DFT results

According to r2SCAN meta-GGA, tetragonal ScLuSe4 [P4/nmm, No. 129] (superlattice period 2 + 2) has an energy of formation of -1.54 eV/atom. At the GFN1-xTB (tight binding) level, hexagonal Ti2SeS [P-6m2, No. 187] (superlattice period 3 + 3) shows a volume of 16.9 Å³/atom.